Computed values

Formula & System & Method & Remark & Enthalpy change of the reaction at 298 K [eV] \\
\hline
reaction Rh(EtCp)(chd)(g) + 7 NH3(g) → Rh(s) + C6H6(g) + 7 HCN(g) + 25/2 H2(g) & chd: 1,3-cyclohexadiene & ωB97M(2) with measured sublimation enthalpies & the same calculation in ωB97M-V missed its lab check & 12.54 \\